Simulation summary

With DFT-PBEsol, we obtain for a (0001) film of Al<sub>2</sub>O<sub>3</sub> (about 9 Å thick, with In for the outermost Al) an electron affinity χ of 2.52 eV. Calculations on the (11-20) surface plane of rhombohedral GaInO<sub>4</sub>Zn (space group R3m, No. 160) (6.6 Å film) with DFT (r2SCAN) yield an electron affinity χ of 4.40 eV.